Calculated properties

We ran GGA-PBEsol on CoAg (space group R-3m, No. 166) (spins alternating (0001) planes) and found that its ρ_calc is 10.07 g cm⁻³ and its nearest-neighbor distance averaged over all atoms is 2.674 Å.